bixbyite In2O3 [Ia-3], N on O's site next to Zn on In's site, charge +1, spin 1/2, on the In site with 6 O at a mean 2.19 Å, about C1 symmetry, nucleus: In with 5 O at 2.16 to 2.20 Å and 1 N at 2.27 Å, 2.27 Å from the atom with the most spin
functional: r²SCAN on HSE06 geometries
CQ(¹¹⁵In): 119 MHz
local spin population from Voronoi analysis: -0.002 electrons

amorphous oxide with a metal composition of In:Ga:Zn = 1:2:1, In atom (bonded to 6 O; 2.66 Å from the defect) at interstitial H (charge -1; as a hydroxyl; nearest metals Zn at 2.3 Å, Ga at 2.6 Å, In at 2.7 Å, In at 2.7 Å and In at 2.8 Å)
functional: r²SCAN
remark: not checked against measurements; a learned potential made the glass; metals trap two of the electrons, and in HSE06 such forms are almost never as stable as charge +1; includes a lasting rearrangement of the glass; without the cell's charged background, about 0.2 eV higher per unit of positive charge; with the core hole its sign may differ
ΔEB(In 1s, initial state) with respect to the pristine-film In average: 0.00 eV
defect-induced initial-state shift in the In 1s binding energy of the same atom: 0.32 eV

α-cristobalite SiO2(101) with 4.9 single silanols per nm², band of the O-H stretch of hydrogen-bonded OH bonded to Si (the 2nd highest in wavenumber of 4 such; one mode per cell) at the reacting site before the step Si-O-H* + HfCl4 → Si-O-HfCl3* + HCl (earlier: SiCl4 binds at O-H and loses Cl as HCl, then H2O replaces the grafted group's Cl with OH, releasing HCl (three times)), 1.6 nm² cell
functional: r²SCAN+rVV10
mean bond distance of the stretching bonds: 0.974 Å
longitudinal Cartesian force constant between the bonded atoms: 43.6 eV/Å²
hydrogen-bonding distance r(H···O): 1.92 Å

Pd substituting for one Mo atom in the outermost plane of stepped Mo(321)
functional: rev-vdW-DF2
remark: this method missed its lab check on pure metals
substitution energy E_sub (Pd on the Mo site, elemental solid reference states): -0.78 eV
energy change on moving the impurity to this site from an equivalent site 4.0 Å below the surface: -1.57 eV

rutile germanium(IV) oxide, Rh_Ge defect, lowest-energy configuration for each charge state
functional: r²SCAN
remark: not checked against measurements
Ω_rel at q = 0: 3.7 Å³

F dopant at the coincidence-site-lattice interface between Cu(111) and two stacked graphene sheets, 1 solute atom/0.66 nm², supercell matching 12:13 surface cells, rotation θ = 16.1°, ε(graphene) = -1.5%, -1.5%
functional: rev-vdW-DF2
remark: the same calculation in r2SCAN missed its lab check; an idealized interface, with no sites tried inside the graphene
change in ideal cleavage energy per impurity atom with the impurity staying on graphene (Rice–Wang, negative if weakening): 1.86 eV

0.25 ML O(fcc)/Ir(111)-(2×2), Cl atom (bonded to Ir of the surface) of reacted MoCl5 (split into Cl4Mo (on Ir and O) and Cl (on Ir)), coverage 0.98 × 10¹⁴ cm⁻²
functional: r²SCAN ΔSCF on r²SCAN+rVV10 geometries
remark: its lab check passed, but had no case like this; other products may be lower
Cl 2p3/2 BE (vs. EF, one-point calibration to experiment): 196.76 eV

a-In-Zn-O (cation ratio In:Zn = 1:3), Zn atom (bonded to 4 O and 1 H; to 4 O without the defect; 1.68 Å from the defect) at interstitial H (charge -1; as H on metal; nearest metals Zn at 1.6 Å, Zn at 1.7 Å, Zn at 2.8 Å, Zn at 3.1 Å and Zn at 3.2 Å)
functional: HSE06 on r²SCAN geometries
remark: such values missed their lab check; a learned potential made the glass; usually not the lowest form at this charge; includes a lasting rearrangement of the glass
⁶⁷Zn NMR quadrupolar coupling parameter C_Q: 18.2 MHz

bare InP(110), surface P atom (bonded to 3 In, and to W of the adsorbate; 0.3 Å below the adsorbate-free surface's top heavy atom) beside the adsorbed product of the step WF6 → WF5* + F*, coverage 0.68 per nm²
functional: PBEsol ΔSCF on r²SCAN+rVV10 geometries
remark: its lab check passed, but had no case like this; the product may have lower forms; less sure, as electrons probably drifted into a level that the hole pulls down
P 2p3/2 binding energy (referenced to the vacuum level of the adsorbate-free surface, calibrated to one measured line): 133.77 eV
P 2p3/2 BE shift from the substrate signal: 0.27 eV

the reactant complex of the gas-phase reaction CoCp(CO) + Si(OH)3(Si(OH)3) → Co(Si(OH)3)2Cp(CO), triplet; second reactant: a molecular model of an oxygen vacancy, which is an Si-Si bond; surface modeled: silica
functional: PW6B95-D3(BJ)//ωB97X-D3(BJ)
remark: not checked against measurements
ΔH_298 with respect to the isolated reactants: -48.2 kJ mol⁻¹

additional rhodium atom in the amorphous La2Si2O7 matrix, q = -1, midgap Fermi level, mean over the most stable site in each supercell
functional: r²SCAN+rVV10 on r²SCAN geometries
remark: not checked against measurements; a learned potential made the glass
solution energy referenced to bulk Rh: 3.03 eV
E_sol vs. isolated Rh atom: -2.76 eV

interstitial H near the interface of amorphous Al2O3 on SnO(001), 5.3 Å into SnO from interface 2, bonded to 1 O in charge state +1 and to 2 Sn in charge state -1
functional: HSE06+D3(BJ)
remark: one site in one model; shallow levels aren't counted
stable charge state across the SnO band gap: 1 e

amorphous In-Ga-Zn oxide (In:Ga:Zn = 3:2:1), In atom (bonded to 6 O at 2.09 to 2.43 Å), defect-free, quenched sample 5
functional: LAK on r²SCAN geometries
remark: such values missed their lab check, which had only other elements; a learned potential made the glass
¹¹⁵In quadrupole coupling C_Q (eQV_zz/h): 206 MHz

initially bare α-Al2O3(1-102), after replacing 0.8 O per nm² by 2 F each, 1.22 nm² cell
functional: r²SCAN+rVV10
number of broken back bonds per cell: 0

reaction Hf(cyclo[CCHCHCHCH])Cl3* → HfCl3* + cyclo[CCHCHCHCH]* on Si-terminated HfSi(210) (axes b < c < a)
functional: optB88-vdW//rev-vdW-DF2
remark: the same calculation in rev-vdW-DF2 missed its lab check; an adsorbate's ring lies on the surface, and has nearly left its metal; the saddle has no imaginary mode on a rigid slab
activation energy from the adsorbed reactant: 0.28 eV

4H-carborundum, F_i-Ga_Si associate, 4H polytype, charge -1, spin 1/2, on the hexagonal site of Si, about C1 symmetry, nucleus: Si with 4 C at 1.83 to 1.89 Å, 1.83 Å from the atom with the most spin, mean of 2 alike
functional: r²SCAN on HSE06 geometries
remark: this charge is never the stable one; the isotropic part lacks core polarization
²⁹Si isotropic hyperfine coupling constant: 28.8 MHz
anisotropic part b of the silicon-29 hyperfine interaction (where A∥ = a + 2b): -0.86 MHz

RP Sr5Hf4O13, fully relaxed, space group Cmc2_1, axes of the ideal Ruddlesden-Popper cell with a ≤ b
functional: PBEsol on r²SCAN+rVV10 geometries
remark: not checked against measurements
average Born effective charge of O along the a axis: -2.70 e
mean Born effective charge Z*bb of O: -2.70 e
average c-axis Born charge of oxygen: -2.66 e

wurtzite Al0.67Sc0.33N with Zn on 8.33% of the cation sites and Si on 8.33% of the cation sites, stress-free, one quasi-random Al24Sc16Si4Zn4N48 cell, lowest unconstrained path found for polarization reversal in 48 formula units
functional: r²SCAN+rVV10
remark: not checked against measurements
polarisation switching barrier: 63.0 meV per formula unit

the transition state of the gas-phase protolysis Sn(OH)2Cl2 + H2O → Sn(OH)3Cl + HCl, singlet path
functional: ωB97X-D3(BJ)
r(H–Cl) for the bond being formed: 1.48 Å
Mayer bond order (MBO) of the H–Cl bond being formed: 0.61

RhCl3 + SiH2I2 → RhCl2I + SiH2ClI ligand-exchange transition state in the gas phase, singlet PES
functional: ωB97X-D3(BJ)
Rh-Cl distance (breaking bond): 2.37 Å
Mayer bond order of the breaking Rh–Cl bond: 0.59
Si-I distance (breaking bond): 2.56 Å
Mayer bond order of the breaking Si–I bond: 0.85
r(Rh–I) for the bond being formed: 2.49 Å
Mayer bond order (MBO) of the Rh–I bond being formed: 0.91

near-interface V_Ga, fully strained (pseudomorphic) Al0.5Ga0.5N on GaN(0001), depth 3.6 Å in GaN, interface 1 = Ga-polar (0001) GaN meeting Al0.5Ga0.5N, 4 N nearest neighbours
functional: HSE06
remark: one site in one model; the defect moves or rebonds away from this site; this method missed its lab check
Fermi contact coupling of 14N at the atom carrying the most spin, charge state +2: 67.0 MHz

wurtzite GaN [P63mc], Fe on Ga's site next to interstitial Be, charge +2, spin 5/2, about Cs symmetry, nucleus: Ga with 4 N at 1.94 to 1.96 Å, 3.22 Å from the atom with the most spin, mean of 2 alike
functional: PBEsol on HSE06 geometries
⁶⁹Ga quadrupole coupling constant: 5.59 MHz
local spin population from Voronoi analysis: 0.014 electrons

CF4 adsorbed on bare Ti-terminated TiN(111), adsorbed without dissociation, 1.08/nm²
functional: r²SCAN+rVV10
remark: this method missed its lab check; the slab's magnetism is unchecked; the slab's magnetism is probably much exaggerated
E_ads (negative for stable adsorption): -0.16 eV

AlN(10-10), with one OH on each top Al and one H on each top N, Si atom (in Cl5Si2; bonded to 2 Cl and Si, and to O of the surface) of the adsorbed product of the step O-H* + Si2Cl6 → O-Si(SiCl3)Cl2* + HCl (SiCl3 = trichlorosilyl), coverage 1.08 per nm²
functional: HSE06 ΔSCF on r²SCAN+rVV10 geometries
remark: not checked against measurements; the surface is metastable, as it has a lower form; the product may have lower forms
ΔEB(Si 2p3/2) relative to Si coordinated by 3 Cl and one Si in Si2Cl6 gas: -1.74 eV